Calculated properties

An O atom (bonded to C and Si; one of 2 alike) of intact adsorbed SiPh(OMe)3 on amorphous SiO2 after drying, with 1.4 free OH/nm² and exposed, strained Si centers (coverage 0.69 per nm²) was studied in r2SCAN+rVV10 (remark: one small patch, and a learned potential made the glass; the surface is metastable, as it has a lower form; at best metastable, as a reacted form is lower), where its bond length O-C equals 1.43 Å, its bond length O-Si equals 1.60 Å and its height above the adsorbate-free surface's top heavy atom equals 2.2 Å.
An O atom (bonded to C, and to Hf of the surface) of intact adsorbed HCOOH on chlorinated monoclinic HfO2(-111), with 2.3 terminal Cl and 6.9 bridging Cl per nm² (coverage 0.76 per nm²) was studied in r2SCAN+rVV10, where its bond length O-C equals 1.22 Å, its bond length O-Hf (to the surface) equals 2.32 Å and its height above the adsorbate-free surface's top heavy atom equals 0.4 Å.
An O atom (in C2H3O2; bonded to C, and to C of the surface; one of 2 alike) of reacted acetic acid (split into C2H3O2 (on C) and H (on C)) on bare diamond(100), with symmetric dimers (2×1) (coverage 0.99 per nm²) was studied in r2SCAN+rVV10 (remark: other products may be lower), where its bond length O-C equals 1.48 Å, its bond length O-C (to the surface) equals 1.45 Å and its height above the adsorbate-free surface's top heavy atom equals 1.5 Å.
An O atom (bonded to C and Si, and to Ti of the surface; one of 2 alike) of intact adsorbed Si(OEt)4 on bare C54-TiSi2(001) (coverage 0.64 per nm²) was studied in r2SCAN+rVV10 (remark: the thin slab distorts; the surface is metastable, as it has a lower form), where its bond length O-C equals 1.45 Å, its bond length O-Si equals 1.90 Å, its bond length O-Ti (to the surface) equals 2.01 Å and its height above the adsorbate-free surface's top heavy atom equals 2.1 Å.